First-principles data

ωB97M-V//ωB97X-D3(BJ) predicts that the gas-phase ion-pair formation e⁻ + CuCp(C2H4) → Cu(C2H4)⁺ + Cp⁻ + e⁻ (remark: not checked against measurements) has a reaction threshold energy from thermochemistry at 0 K of 7.81 eV. r2SCAN + T-matrix and Boltzmann transport predicts that interstitial Mg in diamond cubic Si (space group Fd-3m) (charge +2, no free-carrier scattering, 1e20 defects/cm³) (remark: this method missed its lab check on dopants that give free carriers) has an average phonon-defect scattering rate at 1 THz of 0.033 ns⁻¹, an average phonon-defect scattering rate at 1.5 THz of 0.19 ns⁻¹, an average phonon-defect scattering rate at 2 THz of 0.69 ns⁻¹, an average phonon-defect scattering rate at 3 THz of 5.8 ns⁻¹, an average phonon-defect scattering rate at 4 THz of 37 ns⁻¹ and an average phonon-defect scattering rate at 6 THz of 81 ns⁻¹. r2SCAN+rVV10 gives the etch step (*Ge)(*Si)SiCl2 + Cl(g) → (*Si)SiCl3 + *Ge• (Cl• breaking the Si-Ge back bond, from the Si side; once the site has reacted with 1 Cl2) on Cl-terminated Si0.5Ge0.5(100)-(2×1) surface with one Cl per dimer atom (1.22 nm² surface cell) (remark: this method missed its lab check on barriers; includes the strain of a crowded layer; its electronic state is in doubt; one random arrangement of the alloy; semilocal DFT tends to lower or remove radicals' barriers; the saddle covers only a later part of the step; without the halogen atom's spin-orbit coupling) a saddle-point energy relative to the separated reactants of -1.57 eV. RPBE//r2SCAN+rVV10 predicts that the reaction AlI3* → Al vacancy + AlI3(g) at a top Al atom (originally bonded to 4 F and 2 O) on amorphous AlOF (in a rebuilt form of the surface, 1.39 nm² cell) (remark: not checked against measurements; a state may be metastable; one site of one small amorphous model) has a ΔE_des of the etch product of 0.45 eV. rev-vdW-DF2 gives single Ni atom on freestanding 1H-TaS2 monolayer with one S vacancy in the top S layer (adsorbed from above) (remark: the same calculation in r2SCAN+rVV10 missed its lab check) an out-of-plane position relative to the sheet centre plane of 1.52 Å. RPBE//rev-vdW-DF2 predicts that CH2NCH* → CH2N* + CH* on Ru/Si-terminated RuSi(110) with the CsCl structure has a transition-state energy relative to the adsorbed reactant of 1.29 eV. DD-RSH-CAM predicts that Ti on Te's site in alpha-TeO2 (space group P41212) (remark: this charge state isn't settled) has a nearest-neighbour Ti–O distance, charge state +3 of 1.67 Å, an off-center distance of the Ti dopant, charge state +3 of 0.97 Å, a nearest-neighbour Ti–O distance, charge state 0 of 1.72 Å, an off-center distance of the Ti dopant, charge state 0 of 0.31 Å, a nearest-neighbour Ti–O distance, charge state -2 of 1.77 Å and an off-center distance of the Ti dopant, charge state -2 of 0.47 Å. r2SCAN + transition-state theory with a kT/h prefactor gives a regular Hf-O bond near the interface of amorphous HfO2 on amorphous InGaZn4O7 (1.7 Å into the amorphous HfO2 from interface 2, total charge 0, reaction: Hf-O + H2 → Hf-H + H-O) (remark: one path at one site in one model; not checked against measurements) an order of magnitude, log10(k/s⁻¹), of the forward rate with zero-point vibrational energy correction at 125 °C of 9.9, an order of magnitude, log10(k/s⁻¹), of the forward rate with zero-point vibrational energy correction at 400 °C of 11.3, a log10 k_−1 (k_−1 in s⁻¹, reverse step, ZPE-corrected) at 125 °C of 7.1 and a log10 k_−1 (k_−1 in s⁻¹, reverse step, ZPE-corrected) at 400 °C of 9.7. B2GP-PLYP-D3(BJ)//ωB97X-D3(BJ) gives gaseous Hf(NMe2)2(NEtMe) (name: bis(dimethylamido)(ethylmethylamido)hafnium) (remark: not checked against measurements) a vertical IE of 5.30 eV and an adiabatic IP of 5.12 eV. HSE06 on r2SCAN geometries predicts that an O atom (bonded to 1 In and 2 Ga; 2.09 Å from the defect) at an O vacancy (charge +2; the missing O was bonded to 2 In and 1 Zn; nearest metals In at 2.2 Å, In at 2.5 Å, Zn at 2.7 Å, Ga at 3.4 Å and Ga at 3.5 Å) in amorphous 1:3:2 indium-gallium-zinc oxide (remark: such values missed their lab check; a learned potential made the glass; includes a lasting rearrangement of the glass) has a ¹⁷O quadrupolar coupling constant C_Q of 5.12 MHz. r2SCAN with semicore states gives an In atom (bonded to 6 O at 2.09 to 2.41 Å) in amorphous InGaZnO4 of low density (5.24 g/cm³) (defect-free, quenched sample 7) (remark: such values missed their lab check, which had only other elements; a learned potential made the glass) an indium-115 quadrupolar coupling C_Q of -235 MHz. transition-state theory on r2SCAN+rVV10 predicts that tetrakis(tert-butoxo)hafnium adsorbed on a full inhibitor layer of pyridine (bound by pyridine → pyridine*; 2.5 per nm²) on Ru(0001) (clean surface) (surface cell area 1.57 nm², p = 10 Pa) (remark: not checked against measurements; with estimated vibrations) has a log10(θ) at adsorption-desorption equilibrium for the intact molecule, 250 °C, reactions ignored of -6.1.